Computed values

C₁₅H₁₂Br₂N₂O₃ (#9) by r2SCAN+rVV10 -> electrons per atom (filled shells, C 2p) 2.6, band centre from the valence band top (filled shells, C 2p) -5.15 eV, electrons per atom (filled shells, H 1s) 0.6, band centre from the valence band top (filled shells, H 1s) -6.12 eV, electrons per atom (filled shells, O 2p) 4.5, band centre from the valence band top (filled shells, O 2p) -4.32 eV
(H₃O)NO₃ (hydronium nitrate) (#33) by r2SCAN + SOC -> r2SCAN gap with the coupling 4.43 eV
Ca2Mg3Si4 (C2/m) by r2SCAN -> bulk modulus 58 GPa
Y₄Pt₂Zn₅ (#10) by r2SCAN -> colour CIELAB (L*) 79, colour CIELAB (a*) 4, colour CIELAB (b*) 5, colour CIELAB (C*) 6
C₂H₉N₂O₅PTi (#14) by r2SCAN+U+rVV10 -> electron mass (along b) 1.6 m_e, electron mass (along c) 7.5 m_e
Bi2CdO4 (I41/amd) by r2SCAN shifted to the HSE06 gap -> refractive index at long wavelengths 2.15, electronic permittivity 4.61, refractive index at 589 nm 2.23, birefringence at long wavelengths 0.021, birefringence at 589 nm 0.026, Abbe number 20
Sc₄GeSiN₂ (#187) by r2SCAN -> interband ε2 (0.5 eV) 28, interband ε2 (0.75 eV) 28, interband ε2 (1 eV) 26, interband ε2 (1.25 eV) 27, interband ε2 (1.5 eV) 20, interband ε2 (2 eV) 15
VIr₃In₂ (#123) by r2SCAN -> states at the Fermi level 0.52 per eV per atom
Li₄TeO₅ (#2) by r2SCAN -> electron density of states mass 0.71 m_e, effective density of conduction states at 300 K 1.5e+19 per cm³, distance to the next conduction band 1.45 eV, hole mass 3.8 m_e, hole density of states mass 6.9 m_e, effective density of valence states at 300 K 4.5e+20 per cm³
Rb₂TlNpO₆ (#139) by r2SCAN -> nearest neighbours (Np–O) 1.93 Å, nearest neighbours (Tl–O) 2.02 Å, nearest neighbours (Rb–O) 3.07 Å
D019 Mg₃Al by r2SCAN -> width of hyperbolic range 0.00 eV, mean interband ε2 from 800 to 2500 nm 69
ordered Hf₀.₅Zr₁.₅Pt (#99) by r2SCAN -> formation energy -0.79 eV per atom